DFT results

Formula  Space group  System  Method  Density of states within about 0.4 eV of the Fermi level [states/eV per atom]
Sn4Sb3Te  Cmmm  Se substituting for Te, 1 in 4  HSE03  0.426